Computed values

We ran r2SCAN+rVV10 on the Ta(110)/w-ZnO(0001)/Ta(110) capacitor in short circuit (8 cation planes thick, bcc Ta strained to fit the film, single domain, planes counted from the interface that the polarization points away from) (remark: not checked against measurements; an electrode reconstructed; an interface reacted) and found that its PDOS of cation plane 7 at the Fermi level is 0.042 per eV per cation and its PDOS of cation plane 8 at the Fermi level is 0.12 per eV per cation.
When the reaction Si-CH3 + HBr → Si-Br + CH4 of one molecule with one Si-CH3 bond in porous organosilicate glass (SiCOH) with two methyl groups to three Si (modelled as Si27C18O45H54) (at one 1.84 Å bond picked for a low transition state, with the attacked Si bonded to 3 O and 1 C, and the leaving C to 3 H and 1 Si at angles of 111°, 111° and 112° to the bond) is calculated with rev-vdW-DF2 on r2SCAN+rVV10 geometries (remark: not checked against measurements; the glass is a bond-switching model), the insertion energy of the intact molecule from the gas phase to a site beside the bond in the empty glass is -0.44 eV.
When an O atom (bonded to 2 Ga and 2 Zn; to 1 Ga and 2 Zn without the defect; 3.75 Å from the defect) at an O vacancy holding one H (charge +1; as H on metal; the missing O was bonded to 1 In, 1 Ga and 1 Zn; nearest metals Ga at 2.1 Å, Zn at 2.1 Å, In at 2.7 Å, Ga at 2.7 Å and Zn at 3.1 Å) in amorphous mixed oxide of indium, gallium and zinc in the atomic proportions 1:4:1 is calculated with r²SCAN (remark: not checked against measurements; a learned potential made the glass; without the cell's charged background, about 0.2 eV higher per unit of positive charge; with the core hole its sign may differ), the O 1s BE shift (initial state only) vs. mean O BE of the defect-free film is -0.39 eV and the initial-state ΔBE(O 1s) vs. the same atom without the defect is -0.01 eV.
When gaseous Hhfac (name: hexafluoroacetylacetone (enol)) is calculated with G0W0@ωB97X-D3(BJ)//ωB97X-D3(BJ) (remark: not checked against measurements), the binding energy of occupied level 21, counted from the highest, with levels of like energy grouped is 33.4 eV, the binding energy of occupied level 22, counted from the highest, with levels of like energy grouped is 34.5 eV and the binding energy of occupied level 23, counted from the highest, with levels of like energy grouped is 38.7 eV.
We ran r2SCAN+rVV10 on the etch step (*Si)Si(OH)3 + H2O(g) → *SiH + Si(OH)4(g) (H2O breaking the last Si-Si back bond; once the site has reacted with 2 H2O) on Si(110), with one H on each top Si atom (1.25 nm² cell) (remark: this method missed its lab check on barriers; may include the relief of strain in an etched pit) and found that its transition-state energy relative to the adsorbed products is 3.51 eV.
When a single W adatom on Cu(111) with Pd in a quarter of its top layer is calculated with r2SCAN+rVV10 (remark: this method missed its lab check on metal adatoms; the added element's arrangement is assumed), the adsorption energy relative to the free atom (negative = bound) is -3.276 eV.
We ran r²SCAN on a Ta interstitial (Ta_i) in rhombohedral LAO (No. 167) (remark: the guest may have taken a host atom's site; this charge state isn't settled) and found that its Bader charge of the Ta atom in charge state +5 is 2.99 e and its Bader charge of the Ta atom in charge state +4 is 2.98 e.
We ran r²SCAN on the 11 O atoms (those within 4 Å of the defect) at an O vacancy (charge 0; the missing O was bonded to 3 In and 1 Zn; nearest metals In at 2.0 Å, In at 2.1 Å, In at 2.5 Å, Zn at 2.8 Å and In at 3.0 Å) in amorphous ternary oxide containing indium and zinc in a mole ratio of 2 to 1 (remark: not checked against measurements; a learned potential made the glass; it may ionize in a larger cell) and found that its initial-state contribution to the mean oxygen 1s binding-energy shift from the same atoms in the absence of the defect is 0.03 eV.
When the etch step (*NH)(*O)Si(OH)2 + H2O(g) → (*NH)Si(OH)3 + *OH (H2O breaking the Si-O back bond; once the site has reacted with 1 H2O) on amorphous Si2N2O with 1.7 NH2, 3.4 OH and 3.4 NH per nm² (at the Si that starts bonded to O at 1.62, O at 1.63, O at 1.66 and N at 1.71 Å, whose 1.66 Å bond breaks, 1.18 nm² cell) is calculated with transition-state theory on rev-vdW-DF2//r2SCAN+rVV10 (remark: r2SCAN+rVV10 missed its lab check on barriers; its edge-sharing tetrahedra may be unusually reactive; one patch of a glass that a learned potential made; one site of one small amorphous model; the surface is metastable, as it has a lower form; this method's largest rise lies between other states), the log10 of the reaction rate per free site in s⁻¹ from the gas phase at 1 Torr and 250 °C is -10.0, the log10 of the reaction rate per free site in s⁻¹ from the gas phase at 1 Torr and 600 °C is -5.1, the log10 of the rate constant in s⁻¹ for reaction from the adsorbed state at 25 °C is -19.8, the log10 of the rate constant in s⁻¹ for reaction from the adsorbed state at 250 °C is -6.0 and the log10 of the rate constant in s⁻¹ for reaction from the adsorbed state at 600 °C is 1.3.
When Fe migration by the interstitial mechanism in TaC (Fm-3m) is calculated with RPBE on r2SCAN geometries (remark: not checked against measurements), the Em (3D) is 2.00 eV and the solution energy at the highest saddle point, relative to bulk Fe is 7.21 eV.
When a F–N defect pair (FO–NO) in sapphire (aluminum oxide) (charge -1, spin 1/2, about C1 symmetry, nucleus: O with 4 Al at 1.83 to 1.95 Å, 1.88 Å from the atom with the most spin) is calculated with r2SCAN on HSE06 geometries (remark: this charge is never the stable one), the nuclear quadrupole coupling constant of ¹⁷O is 2.43 MHz and the net unpaired spin inside the atomic Voronoi polyhedron is 0.052 electrons.
When an ordered monolayer of the carboxylic acid C13H23F3O2 (R-COOH → RCOO* + ½ H2, R = 12,12,12-trifluorododecyl) on Au(111) (clean surface) (3.92 molecules per square nanometre, with 2 in the computational cell) is calculated with rev-vdW-DF2 (remark: this kind of calculation missed its lab check; without the herringbone reconstruction), the coating thickness t (highest atom of the surface before coating to highest atom of the monolayer, H ignored) is 15.0 angstrom.
We ran HSE on a Cd–Cd defect pair (CdGa–CdGa) in wurtzite gallium(III) nitride (charge -1, spin 1/2, about Cs symmetry, nucleus: Cd with 4 N at 2.15 to 2.19 Å, part of the defect, 2.19 Å from the atom with the most spin, the lower in isotropic coupling's size of 2 such) and found that its net unpaired spin inside the atomic Voronoi polyhedron is 0.030 electrons, its local s-channel spin population (PAW-sphere projection) is -0.009 electrons, its p-orbital spin population in the atom's PAW sphere is 0.011 electrons, its d contribution to the site's PAW-sphere spin magnetisation is 0.034 electrons and its f-orbital spin population in the atom's PAW sphere is 0.003 electrons.
When ruthenium impurity atoms dissolved in rhodium aluminide (No. 221) (rich limits from the elemental reference phases or the onset of spontaneous vacancy formation, neglecting secondary compound phases) is calculated with optB86b-vdW on r2SCAN geometries (remark: the same calculation in r2SCAN missed its lab check), the Q (V_Rh mechanism, equilibrium, Rh-rich, from the most stable site) is 5.66 eV and the activation energy for Rh-vacancy-mediated diffusion at equilibrium under Al-rich conditions, referenced to the most stable site is 3.93 eV.
We ran r²SCAN on magnesium-doped AlAs (F-43m) with a dopant concentration of 3.4×10²⁰ atoms/cm³ (1.56% of the aluminum replaced) (r2SCAN cell size and shape kept as before doping, periodically spaced neutral dopants, local point group -43m) (remark: not checked against measurements) and found that its mean NN distance dNN of Mg is 2.555 angstrom, its Mg off-center displacement is 0.00 angstrom and its average nearest-neighbor distance of the replaced atom in the undoped crystal is 2.459 angstrom.
When a Ga atom (with a share of the trapped electrons; neighbours O at 1.89, 1.89 and 1.99 Å; nearest metal Zn at 2.50 Å; 1.43 Å from the defect) at an O vacancy with one H 2.4 Å away (charge -1; as H on metal; the missing O was bonded to 2 Ga and 1 Zn; the metals nearest to the vacant site are Zn at 1.4 Å, Ga at 1.4 Å, Ga at 2.0 Å, Zn at 3.4 Å and Zn at 3.7 Å) in melt-quenched amorphous InGaZnO4 (quench rate 3 K/ps) is calculated with LAK ΔSCF on r2SCAN geometries (remark: not checked against measurements; a learned potential made the glass; it may ionize in a larger cell; metals trap two of the electrons, and in HSE06 such forms are almost never as stable as charge +1; without the cell's charged background, about 0.2 eV higher per unit of positive charge), the EB(Ga 2p) − ⟨EB(Ga 2p, defect-free film)⟩ is -0.83 eV.
We ran HSE on a Be–C defect pair (BeGa–CO) in β-gallium(III) oxide (No. 12) (ground-state structure at each charge state q) (remark: the pair may not be bound; not checked against measurements) and found that its ε(+1/-1) − E_VBM at ΔV/V = -1.5% (hydrostatic) is 3.153 eV, its ε(+1/-1) − E_VBM at ΔV/V = +1.5% (hydrostatic) is 3.238 eV, its thermodynamic transition level ε(+1/-1) relative to the valence band maximum under -2% biaxial strain in the (001) plane is 3.346 eV, its thermodynamic transition level ε(+1/-1) relative to the valence band maximum under +2% biaxial strain in the (001) plane is 3.000 eV, its defect level E(+1/-1) − Ev, uniaxially stressed along [100] to -1% strain is 3.233 eV and its defect level E(+1/-1) − Ev, uniaxially stressed along [100] to +1% strain is 3.159 eV.
When a surface F atom (bonded to Hf of the adsorbate; accepting 2 H bonds from N; 0.7 Å above the adsorbate-free surface's top heavy atom) beside reacted HfCp2Me2 (split into C11H13FHf (with F from the slab, with no bond to the surface) and CH3 (on Si)) on β-Si3N4(0001) surface with 6.0 F and 6.0 NH per nm² (adsorbate coverage of 0.67 per nm²) is calculated with PBEsol ΔSCF on r2SCAN+rVV10 geometries (remark: its lab check passed, but had no case like this; other products may be lower), the F 1s core-level binding energy (CLBE, from the surface's pre-adsorption vacuum level, aligned to one measured peak) is 689.82 eV.
We ran r²SCAN on an O atom (bonded to 3 Ga at 1.87 to 2.15 Å) in amorphous ternary oxide containing indium and gallium in a mole ratio of 1 to 5 (melt-quench model no. 7, without defects) (remark: such values missed their lab check; a learned potential made the glass) and found that its ¹⁷O quadrupolar coupling constant C_Q is 3.10 MHz and its η (EFG) is 0.72.
When the reaction Zr(CH3COO)* + F* + CH3COOH(g) → Zr(CH3COO)2* + HF(g) at a top Zr atom (originally bonded to 6 F; already out on the surface, 6.4 Å from its lattice site) on m-ZrO2(-111) fluorinated to 18.0 F per nm² (reconstructed surface, 1.33 nm² cell) is calculated with RPBE//r2SCAN+rVV10 (remark: not checked against measurements; the surface has many rebuilt forms, and lower ones may exist; the surface is metastable, as it has a lower form), the energy change on ligand uptake is 0.96 eV.
When an As–Be defect pair (AsSi–BeSi) in 4H-silicon carbide (ground-state structure at each charge state q) is calculated with DD-r2SCAN (remark: its two charges lie on unlike sites or axes; not checked against measurements), the acceptor ionization energy (0/-) is 0.96 eV, the pressure coefficient of the (0/-1) transition level relative to the valence band maximum is -4 meV/GPa and the d[EC − ε(0/-1)]/dP is 7 meV/GPa.
When the band of the bend of OH bonded to Hf (mixed with the bend of OH bonded to Hf and Si; one mode per cell) at the reacting site after the step Hf-O-H* + SiCl4 → Hf-O-SiCl3* + HCl (earlier: HfCl4 binds at O-H and loses Cl as HCl, then H2O replaces the grafted group's Cl with OH, releasing HCl (three times)) on α-cristobalite SiO2(101) with 4.9 single silanols per nm² (1.6 nm² cell) is calculated with GGA-PBEsol (remark: not checked against measurements; another conformer than in r2SCAN+rVV10; a dipole slope is far from the other methods'; the product may have lower forms; less sure, as it couples to atoms that were held), the IR intensity per cell from the dynamic dipole normal to the surface is 9.5 km/mol.
We ran DD-RSH-CAM on Ni on Ge's site in rutile GeO2 (P42/mnm) and found that its minimum Ni–O interatomic distance in charge state +2 is 1.84 angstrom, its Ni off-site displacement, q = +2 is 0.31 angstrom, its minimum Ni–O interatomic distance in charge state +1 is 1.92 angstrom, its Ni off-site displacement, q = +1 is 0.00 angstrom, its minimum Ni–O interatomic distance in charge state -1 is 1.94 angstrom and its Ni off-site displacement, q = -1 is 0.00 angstrom.
When copper-doped ZnTe (F-43m) with a dopant concentration of 5.6×10²⁰ atoms/cm³ (3.12% of the zinc replaced) (neutral dopants in a periodic supercell, lattice constants fixed at the undoped r2SCAN+rVV10 values, without SOC) is calculated with LAK on r2SCAN geometries (remark: not checked against measurements), the doping-induced shift of the lowest VBM-derived level is -0.483 eV, the lowest-sublevel spectral weight of the split valence band edge Ev is 12 %, the ΔE on doping of the 2nd-lowest split VBM level is 0.151 eV and the spectral weight w of the second-lowest-lying state split from the VB edge is 86 %.